hexagonal MgScAu₂ (space group P6₃/mmc) by optPBE-vdW (remark: doubtful: it includes the strain energy of another functional's geometry) => ΔH_f -0.71 eV per atom
monoclinic TaW₂S₆ (space group Cm), sheet, 1-layer-thick film by r²SCAN+D3(BJ) => average nearest-neighbour interatomic distance 2.413 Å, thickness between the outermost atoms 3.119 Å, lattice constant a 3.236 Å, lattice constant b 16.83 Å
orthorhombic CsCuS (space group Cmcm) by optPBE-vdW => directional harmonic mean hole mass ⟨1/m_h*⟩⁻¹ 0.674 mₑ
hexagonal BaCdOS (space group P6₃mc), (11-20)-oriented surface, film thickness 6.3 Å by HISS => ionisation energy 5.65 eV